Computed values

ordered ZnTe$_{0.2}$Se$_{0.8}$ (Immm) was studied in r2SCAN, where its density of states within about 0.2 eV of the Fermi energy equals 0.151 states/eV per atom. Within r²SCAN+D3(BJ), NbTa$_2$AsB$_2$ (Amm2) is found to have a density of states within about 0.2 eV of the Fermi energy of 0.675 states/eV per atom. Within r2SCAN, monoclinic Sr$_2$RuCdO$_6$ (C2/m) is found to have a density of states within about 0.2 eV of the Fermi energy of 0.487 states/eV per atom, a spin polarization P close to the Fermi level of 100 % and a highest spin moment of any atom of 1.227 μ_B. Within OFR2, Ni$_5$Mn (P$\bar{6}$m2) is found to have a density of states within about 0.2 eV of the Fermi energy of 1.617 states/eV per atom, a spin polarization P close to the Fermi level of -37.05 % and a highest spin moment of any atom of 1.725 μ_B.